DFT results

Task: estimate the r2SCAN-L result for a (010) slab of monoclinic Sc₆As₅Se [C2/m, #12] (t_film = 11.5 Å).
Answer: vacuum work function 3.9 eV

Q: What does r2SCAN+rVV10 give for a (112̄0) slab of rhombohedral Fe₂CoNi [R3m, #160] (t_film = 7.4 Å) (remark: doubtful: the cells may differ in a second way, such as a distortion that only some of them made, so their differences needn't come from the stated change)?
A: The vacuum work function is 4.2 eV.